DFT results

crystal & system & theory & remark & normal kinetic energy of AlF2 at 67.79 fs [eV] & normal kinetic energy of AlF2 at 86.89 fs [eV] & normal kinetic energy of AlF2 at 113.53 fs [eV] \\
\hline
rearranged form of amorphous Al2O3 with F, then modified (O replaced by 2 F: 0.9 per nm²) & recoil ejection of AlF2 from the surface, AlF2 with 2 Al-O bonds to the surface given 15.64 eV of translational energy straight out along the normal, its Al starting 1.32 Å under the highest atom, single run in a 1.11 nm² cell at 0 K & r2SCAN molecular dynamics & a learned potential made the glass & 3.69 & 1.73 & 0.66 \\